Simulation summary

(101) face of alpha-cristobalite SiO2 with 2.4 O-bound trimethylsilyl groups and 2.4 OH groups per square nanometre, C atom (in C3H6O2; bonded to 2 O and C, and to C of the surface) of reacted EtCOOH (turned into C4H9O2 (with CH3 from the slab, on Si)), coverage = 0.61/nm2; HSE06 ΔSCF on r2SCAN+rVV10 geometries (remark: its lab check passed, but had no case like this; one of several forms of this termination; other products may be lower); EB(C 1s) (adsorbate-free surface E_vac = 0, calibrated to one experimental line): 292.70 eV